Cs2Na2Mg3CdSb4 in Cm; r2SCAN meta-GGA; mean distance from Cd to its 7 nearest neighbours: 3.025 Å; mean distance from Mg to its 7 nearest neighbours: 3.018 Å
K2Na2Zn3CdBi2Sb2 in Cm; r2SCAN meta-GGA; mean distance from Cd to its 7 nearest neighbours: 3.033 Å; mean distance from Zn to its 7 nearest neighbours: 3.112 Å